Computed values

1. tetragonal PtCoO4 (I4_1md, #109), magnetic ordering: ferromagnetic: rMS-RPBEl D(E) averaged from about 0.4 eV below to about 0.4 eV above EF 0.495 states/eV per atom, spin polarization near EF -33.63 %, highest spin magnetic moment among all atomic sites 0.237 Bohr magnetons
2. Mn3Al2B2 (Cmmm), spins ferromagnetic: r2SCAN meta-GGA magnetic moment 0.5 μ_B/atom